Simulation summary

Q: What does rev-vdW-DF2 give for SiF3N(CH3)2 adsorbed on Si-terminated C54-TiSi2(111) (remark: this method missed its lab check on binding energies)?
A: The harmonic free energy of adsorption at 10 Pa (200 °C) is 0.77 eV, the harmonic free energy of adsorption at 10 Pa (300 °C) is 1.03 eV and the harmonic free energy of adsorption at 10 Pa (400 °C) is 1.28 eV.